r²SCAN gives wurtzite-structure GaN containing 8.33 at.% zinc and 8.33 at.% zirconium relative to total cations (single-domain, fully relaxed Ga40Zn4Zr4N48 supercell, one special quasi-random structure) (remark: not checked against measurements) a piezoelectric tensor component e33 of 1.12 C/m², a piezoelectric tensor component e31 of -0.48 C/m², a piezoelectric tensor component e15 of -0.27 C/m² and an effective e31 of a clamped film of -0.83 C/m².
GGA-PBEsol gives anion-substituted WZ Al0.75Sc0.25N ([P] = 8.33% of anions) (single-domain, fully relaxed Al36Sc12P4N44 supercell, one special quasi-random structure) (remark: not checked against measurements) a piezoelectric tensor component e33 of 2.36 C/m², a piezoelectric tensor component e31 of -0.65 C/m², a piezoelectric tensor component e15 of -0.23 C/m² and an effective e31 of a clamped film of -1.81 C/m².
r²SCAN gives wurtzite GaN with Ca on 8.33% of the cation sites and Ti on 8.33% of the cation sites ((0001) film at -2% biaxial strain, one quasi-random Ga40Ca4Ti4N48 cell, single domain) (remark: not checked against measurements) a piezoelectric tensor component e33 of 0.81 C/m², a piezoelectric tensor component e31 of -0.46 C/m², a piezoelectric tensor component e15 of -0.40 C/m² and an effective e31 of a clamped film of -0.73 C/m².
r2SCAN+rVV10 gives wz-Al0.75Sc0.25N with O impurities on 6.25% of anion lattice sites, compensated by vacancies on 2.08% of cation lattice sites ((0001) film, biaxial strain ε = -1%, one Al35Sc12N45O3 quasirandom cell, no domain walls) (remark: not checked against measurements) a piezoelectric tensor component e33 of 1.80 C/m², a piezoelectric tensor component e31 of -0.71 C/m², a piezoelectric tensor component e15 of -0.33 C/m² and an effective e31 of a clamped film of -1.52 C/m².